| formula | symmetry | case | theory | result |
|---|---|---|---|---|
| HfPdPb | No. 216 | - | PBEsol+DMFT | largest long-lived d-shell local moment in the paramagnetic state 0.020 Bohr magnetons; maximum instantaneous local moment of a d shell 0.802 Bohr magnetons |
| NiAu2Ag | Cm | - | PBEsol+DMFT | largest long-lived d-shell local moment in the paramagnetic state 0.515 Bohr magnetons; maximum instantaneous local moment of a d shell 1.010 Bohr magnetons; quasiparticle mass enhancement factor m*/mb 2.592 |
| RuPt | No. 51 | - | PBEsol+DMFT | largest long-lived d-shell local moment in the paramagnetic state 0.297 Bohr magnetons; maximum instantaneous local moment of a d shell 1.629 Bohr magnetons; quasiparticle mass enhancement factor m*/mb 1.211 |
| NbNiAs | No. 189 | - | PBEsol+DMFT | largest long-lived d-shell local moment in the paramagnetic state 0.149 Bohr magnetons; maximum instantaneous local moment of a d shell 1.740 Bohr magnetons; quasiparticle mass enhancement factor m*/mb 1.191 |
| TiAgAl | No. 194 | - | PBEsol+DMFT | largest long-lived d-shell local moment in the paramagnetic state 0.440 Bohr magnetons; maximum instantaneous local moment of a d shell 1.727 Bohr magnetons; quasiparticle mass enhancement factor m*/mb 1.346 |
| NaNbOCl4 | No. 5 | - | PBEsol+DMFT | largest long-lived d-shell local moment in the paramagnetic state 0.000 Bohr magnetons; maximum instantaneous local moment of a d shell 1.467 Bohr magnetons |
| CoNi5 | No. 10 | - | PBEsol+DMFT | largest long-lived d-shell local moment in the paramagnetic state 1.371 Bohr magnetons; maximum instantaneous local moment of a d shell 1.781 Bohr magnetons; quasiparticle mass enhancement factor m*/mb 2.689 |
| HgHf2Ti | No. 123 | - | PBEsol+DMFT | largest long-lived d-shell local moment in the paramagnetic state 0.091 Bohr magnetons; maximum instantaneous local moment of a d shell 1.631 Bohr magnetons; quasiparticle mass enhancement factor m*/mb 1.041 |
| FeIr3 | No. 123 | +1.2% (110) biaxial strain | PBEsol+DMFT | largest long-lived d-shell local moment in the paramagnetic state 0.930 Bohr magnetons; maximum instantaneous local moment of a d shell 2.090 Bohr magnetons; quasiparticle mass enhancement factor m*/mb 1.473 |
| Hf2SnVO8 | No. 35 | - | PBEsol+DMFT | largest long-lived d-shell local moment in the paramagnetic state 1.002 Bohr magnetons; maximum instantaneous local moment of a d shell 1.524 Bohr magnetons |
| PtNiCuAl3 | No. 99 | - | PBEsol+DMFT | largest long-lived d-shell local moment in the paramagnetic state 0.026 Bohr magnetons; maximum instantaneous local moment of a d shell 0.920 Bohr magnetons; quasiparticle mass enhancement factor m*/mb 1.046 |
| MgLaRhSi2 | No. 119 | - | PBEsol+DMFT | largest long-lived d-shell local moment in the paramagnetic state 0.034 Bohr magnetons; maximum instantaneous local moment of a d shell 1.140 Bohr magnetons; quasiparticle mass enhancement factor m*/mb 1.043 |